| crystal | symmetry | system | functional | remark | result |
|---|---|---|---|---|---|
| pseudomorphic tungsten on gold (100) | - | - | r2SCAN+rVV10 | - | equibiaxial mismatch strain ε_xx = ε_yy relative to the film's own bcc (100) (tensile > 0) -8.3 %; misfit strain ε_m, fcc (100) reference at equal volume per atom (tensile positive) 2.9 % |
| periodic (001) heterostructure of alternating SrTiO3 and LaAlO3 perovskite layers | - | 1 and 1 cation planes in turn, stress-free | HSE06 on r2SCAN+rVV10 geometries | not checked against measurements | relative energy ΔE referenced to 0.5 perovskite SrTiO3 and 0.5 perovskite LaAlO3 36.0 meV per formula unit |
| a-BN with sp² hybridization | - | one NH3 molecule, at one cell's lowest site, centred 2.39 Å from the nearest atom of the undisturbed glass, closest contact N to B 1.55 Å | rev-vdW-DF2 on r2SCAN+rVV10 geometries | not checked against measurements; the glass is a bond-switching model; bonds of the glass change; for the intact gas, which may also react with the glass; counted from a lower form of the glass | E_sol (vs. free gas, < 0 if bound) -3.20 eV |
| AlF3 (bulk) | R-3c | etch reaction AlF3(s) + CH3SH(g) → AlF2(SCH3)(g) + HF(g) | RPBE//r2SCAN+rVV10 | only r2SCAN+rVV10 has a lab check's verdict | overall reaction energy per atom removed 2.49 eV |
| bare Cu(111) | - | reaction CoCp2 → Co(C5H5)* + C5H5* (CoCp2 = bis(cyclopentadienyl)cobalt) at a full inhibitor layer of butanethiol (bound by BuSH → C4H9S* + ½ H2; 6.1 per nm²), 1.48 nm² cell, gas at 10 Pa | transition-state theory on rev-vdW-DF2//r2SCAN+rVV10 | not checked against measurements; a surface atom is drawn up, over an unknown barrier; from a constrained structure, not a true saddle; with estimated vibrations | E_a(from adsorbed state, 250 °C) in the Arrhenius rate law 3.22 eV; base-10 logarithm of the unimolecular rate constant from the adsorbed state in s⁻¹ at 250 °C -18.3; base-10 logarithm of the reactive sticking coefficient, 250 °C -32.8 |
| TS of the ligand exchange Nb(CH3)3Cl2(g) + Si2H6(g) → NbH(CH3)3Cl(g) + SiH3SiH2Cl(g) | - | singlet path | ωB97X-D3(BJ) | - | Si-Cl distance (forming bond) 2.33 angstrom; forming-bond Si-Cl Mayer BO 0.62 |
| Rh | Fm-3m | step along [011] on the (100) surface, unreconstructed, one layer high | DFT (PBEsol) | the same calculation in r2SCAN+rVV10 missed its lab check | E_step per unit length (extrapolated to L → ∞ from terrace widths L = 4.0–14.7 Å) 83.0 meV/Å |
| cobalt disilicide (CoSi2) | Fm-3m, #225 | free-standing (111) slab, 1.84 nm thick,, 18 atomic layers, both faces Si-terminated and cut 0.77 Å above the next Co layer, with 8.2 F atoms/nm² adsorbed in an ordered layer on the top face | r2SCAN meta-GGA | partly reconstructed from the ideal cut | F height above the topmost atom of the film 1.60 angstrom; shortest F–Si adsorbate–substrate distance 1.60 angstrom |